Computed values

When a phosphorus–iron defect pair (P_N–Fe_Ga) in wurtzite GaN [P63mc] (charge 0, spin 5/2, about C3v symmetry, nucleus: Ga with 4 N at 1.94 to 1.96 Å, 3.22 Å from the atom with the most spin, mean of 6 alike) is calculated with PBEsol on HSE06 geometries, the nuclear quadrupole coupling constant (NQCC) of gallium-69 is 4.55 MHz and the site spin magnetisation (Voronoi-cell integration) is 0.013 electrons. We ran DD-PBE0 on HSE06 geometries on a lithium substitutional on gallium (Li_Ga) in beta-Ga2O3 [C2/m] (charge 0, spin 1, on the Ga site with 4 O at a mean 1.84 Å, about C1 symmetry, nucleus: Ga with 6 O at 1.92 to 2.08 Å, 4.41 Å from the atom with the most spin) and found that its nuclear quadrupole coupling constant (NQCC) of gallium-69 is -9.85 MHz and its site spin magnetisation (Voronoi-cell integration) is -0.006 electrons.